First-principles data

| Crystal | Symmetry | System | Method | Remark | Result | lab value |
|---|---|---|---|---|---|---|
| orthorhombic CdZnSSe | Pmc21, no. 26 | +1.2% axial strain in the [010] direction | PBEsol | doubtful | mean clamped-ion dielectric constant 6.974; orientationally averaged refractive index in the long-wavelength limit 2.641 | - |
| orthorhombic Ta2S5 | Pmmn, no. 59 | - | PBEsol | doubtful | mean clamped-ion dielectric constant 8.346; orientationally averaged refractive index in the long-wavelength limit 2.889 | - |
| trigonal MgCdZnTe3 | P3m1, no. 156 | - | PBEsol | doubtful | mean clamped-ion dielectric constant 7.879; orientationally averaged refractive index in the long-wavelength limit 2.807 | - |
| rock-salt silver(I) chloride | - | - | PBE | - | mean clamped-ion dielectric constant 5.277; orientationally averaged refractive index in the long-wavelength limit 2.297; double refraction (ne − no) 0.000 | electronic permittivity = 4.01 (NaCl type), refractive index = 1.98 (face centered cubic, at 10000 nm) |